crystal, symmetry, theory, formation energy from the elements [eV/atom], experiment
W₂O₅Cl₂, "Cmm2, no. 35", r2SCAN+U+rVV10, -1.86, -
NaCl-type YS, -, DFT (r2SCAN), -2.27, -
CsAcZr₂O₆, "Pmma, no. 51", DFT (r2SCAN), -3.46, -
Y₃Sc₂Ge₃, "Cm, no. 8", DFT (r2SCAN), -0.90, -
Ba₂InAlO₅, "P6₃/mmc, no. 194", DFT (r2SCAN), -2.79, -
Rb₂Na₃Nb₅O₁₅, "R3c, no. 161", r2SCAN+rVV10, -2.75, -
tetragonal MoSi₂, -, DFT (r2SCAN), -0.47, formation enthalpy -131.4 kJ/mol (298 K)
RbGeF₃, "Amm2, no. 38", DFT (r2SCAN), -2.56, -
KCaP, "P6₃/mmc, no. 194", DFT (r2SCAN), -0.86, -
Li2HgGeO4, I-42m, DFT (r2SCAN), -1.68, -
YScCCl₂, "R3m, no. 160", r2SCAN+rVV10, -1.84, -
TeO₃, "Fd3̄m, no. 227", DFT (r2SCAN), -0.90, TeO3 (R-3c): formation enthalpy -352 kJ/mol